Simulation summary

hybrid DFT (HSE06) run on CrB-type ZrAl (space group Cmcm), Ta substituting for Zr, 1 in 12 finished: energy of substitution = 0.6 eV
PET-MAD-S 1.6 (machine-learned potential) run on InSbSe (space group Cm), Bi substituting for Se (site 2 of 2), 1 in 12 (remark: doubtful: it includes the strain energy of another functional's geometry) finished: energy of substitution = 1.8 eV